SiC (silicon carbide) [Pbam] by hybrid DFT (HSE06) => magnetization M 0.00 μ_B/atom